* Ag⁺ + H⁻ ion-pair channel in gas-phase electron–AgH collisions: B2GP-PLYP-D3(BJ)//ωB97X-D3(BJ) (remark: not checked against measurements) thermochemical reaction threshold ΔE(0 K) 9.20 eV
* gas-phase dissociation Mo(iPrCp)2H⁺ (rearranged) → Mo(iPrCp)2 + H⁺: ωB97M-V//ωB97X-D3(BJ) (remark: not checked against measurements; a ground state's spin is unsure) fragmentation energy at 0 K 10.27 eV
* gaseous Ir(allyl)(CO)3, name: (allyl)tricarbonyliridium: ωB97X-D3(BJ) zero point energy (ZPE) 2.637 eV
* Ti(CH3)2Cp adsorbed on Si/Ti-terminated C54-TiSi2(131) (axes a < b < c): rev-vdW-DF2 Ti–H bond length in the adsorbate 2.08 Å, longest C-C bond length in the adsorbate 1.44 Å
* gaseous TaCl3(OtBu)⁻, singlet, anion of: (tert-butoxo)trichlorotantalum: ωB97X-D3(BJ) Hirshfeld charge on Ta 0.20 e, Hirshfeld net atomic charge on each chlorine -0.33 e, Hirshfeld charge of the tert-butoxy group -0.24 e
* CuAl2 (copper dialuminide) (I4/mcm), Ir_{Cu} defect: RPBE + defect scattering theory (remark: not checked against measurements) Tr(Δρ0)/(3c) (c → 0) 4.55 μΩ cm per at.%
* pristine ruthenium (0001) substrate, surface Ru atom (bonded to H and 9 Ru; level with the adsorbate-free surface's top heavy atom; one of 6 alike) beside reacted GeH4 (split into GeH (on Ru) and 3 × H (on Ru)), 0.99 nm⁻² coverage: PBEsol ΔSCF on r²SCAN+rVV10 geometries (remark: its lab check passed, but had no case like this; other products may be lower) Ru 3d5/2 core-electron binding energy (CEBE) from EF on a scale anchored to one measured line 279.71 eV, ΔEB(Ru 3d5/2) relative to the substrate line -0.28 eV
* clean Si(001)-(2×1) surface, band of the Si-H stretch of SiH2 bonded to Cl and Si (2 modes per cell) at the reacting site after the step SiH3Cl(g) → SiH2Cl* + H* (at the two atoms of one dimer (bare Si and bare Si)), 2.4 nm² per periodic cell: GGA-PBEsol (remark: the product may have lower forms) harmonic vibrational frequency (intensity-weighted average) 2137 1/cm
* the Si adatom on Rh/Si-terminated B20 RhSi(100), ideal cut, lowest-energy termination: GGA-PBEsol (remark: not checked against measurements) E_form^eff (T = 300 °C, vs. bulk crystal at exact stoichiometry) 1.25 eV
* beta-silicon nitride, P_{Si}–H_{i} center, net spin moment: 0 μB for charge +2, 1 μB for charge +1, metastable defect configuration for charge +2: r²SCAN (remark: a lower electronic state was found; it has rearranged away from the named sites; one charge is never the lowest (negative U); the pair isn't bound at some charges; one vibration describes it poorly; such values missed their lab check) SHR in charge state +2, from the geometry of charge state +1 12, effective vibrational quantum ħΩ at charge +2 along the generalized coordinate Q between charge states +2 and +1 337 meV, effective vibrational quantum ħΩ at charge +1 along the generalized coordinate Q between charge states +2 and +1 65 meV
* HCO* dissociation to CH* and O* on the Co/Si-terminated CoSi(100) surface with 13.7 preadsorbed Si atoms per nm², slab cell with a surface area of 1.17 nm²: harmonic transition-state theory on RPBE//rev-vdW-DF2 (remark: the surface itself rearranges; the barrier may be far too high, as the path may not begin at the reactant's lowest pose) log10(kf/s⁻¹) at 200 °C -2.1, log10(kf/s⁻¹) at 300 °C 0.6, log10(kf/s⁻¹) at 400 °C 2.5
* Ta (Im-3m), W migration by the vacancy mechanism, on Ta's site, paired with a vacancy of Ta: optB86b-vdW on r²SCAN geometries (remark: not checked against measurements) 3D migration barrier 1.48 eV, peak energy of the highest impurity–vacancy exchange step, measured from the most strongly bound impurity–vacancy pair 1.48 eV, solute–vacancy binding energy (positive = attractive) 0.10 eV